{"compound": "LiBaB3S6", "space_group": "#9", "method": "DFT (PBE)", "effective mass of electrons [mₑ]": 1.58}
{"compound": "CuPt-type In0.5Ga0.5As", "method": "DFT (PBE)", "wavenumber of the lowest-lying optical phonon at the Brillouin zone centre (negative if imaginary) [cm⁻¹]": 49.71}
{"compound": "CuAlS2 (copper aluminum disulfide)", "space_group": "#194", "method": "DFT (PBEsol)", "static dielectric constant": 9.9, "observed": "CuAlS2 (I-42d): static permittivity = 7"}
{"compound": "MgZn2O3", "space_group": "#156", "system": "P3m1 site ordering, fraction of unlike pairs = 17%", "method": "SevenNet-l3i5 (machine-learned potential)", "configurational energy relative to the ordered P3m1 structure containing 33% unlike pairs [meV per atom]": 2.505}
{"compound": "MoS2 (molybdenum disulphide)", "system": "sheet, ε_biax = -2.4% in plane", "method": "non-SCC DFTB+LJ (tight binding)", "remark": "without LO-TO splitting", "ω_max(Γ) [cm⁻¹]": 745}
{"compound": "Sr2ScNbO6", "space_group": "#15", "method": "SevenNet-l3i5+D3(BJ) (machine-learned potential)", "remark": "without LO-TO splitting", "ω_max(Γ) [cm⁻¹]": 799}
{"compound": "CuAu-I Ga0.5Al0.5As", "method": "DFT (PBE)", "remark": "doubtful", "static dielectric constant": 14.2}
{"compound": "FePtPdNi", "space_group": "#47", "method": "PET-OMat-S (machine-learned potential)", "modulus of rigidity (Hill average) [GPa]": 84.28, "Hill-averaged Young's modulus [GPa]": 210.8}
{"compound": "Sc4AlInN6", "space_group": "C2", "method": "PET-OMAD-S (machine-learned potential)", "E_form [eV atom⁻¹]": -1.53}
{"compound": "La2FeAlO6", "space_group": "R-3", "method": "DFT (PBE)", "unit cell dimension a [Å]": 5.488, "c [Å]": 13.17, "volumetric mass density [g/cc]": 6.625, "mean nearest-neighbour (NN) spacing [Å]": 2.032}
{"compound": "HfZrRuN3", "space_group": "#164", "method": "DFT (PBE)", "calculated energy gap [eV]": 0.00}
{"compound": "InB2N3", "space_group": "Cmc21", "system": "+0.75% biaxial strain in the (100) plane", "method": "DFT (PBEsol)", "unit cell dimension a [Å]": 2.771, "unit-cell parameter b [Å]": 16.28, "c [Å]": 4.457, "volumetric mass density [g/cc]": 5.896, "mean nearest-neighbour (NN) spacing [Å]": 1.676, "minimum first-shell coordination distance d_min of In [Å]": 2.128}
{"compound": "MgCdZn4O6", "space_group": "P3m1", "method": "PW91", "calculated smallest direct gap [eV]": 0.385}
{"compound": "MnFe", "space_group": "#123", "system": "biaxial ε∥ = -4.5%, (100) plane", "method": "PET-OMat-S (machine-learned potential)", "wavenumber of the lowest-lying optical phonon at the Brillouin zone centre (negative if imaginary) [cm⁻¹]": 209.2}
{"compound": "Ca6As2Cl3Br3", "space_group": "Pmmm", "system": "-4.5% biaxial strain in the (001) plane", "method": "PET-OMat-S+D3(BJ) (machine-learned potential)", "atomic volume [Å³/atom]": 25.6}
{"compound": "LiNbO3 (lithium niobate)", "space_group": "#14", "system": "under uniaxial strain of +3% in the [010] direction", "method": "DFT (PBEsol)", "maximum distance from Li to its first-shell neighbors [Å]": 2.232, "average transverse strain [%]": -1.201}